Simulation summary

- ZrNbBe4 [F-43m]: r²SCAN formation energy per atom -0.1 eV/atom
- La2IrSi [Pmn21]: PBE formation energy per atom -0.7 eV/atom